Computed values

a single Mo adatom on two layers of pseudomorphic Pd on W(110)
functional: r²SCAN+rVV10
remark: the adatom is metastable, as it's lower once it enters or rearranges the surface; the added element's arrangement is assumed
adatom–surface-atom exchange energy: -0.533 eV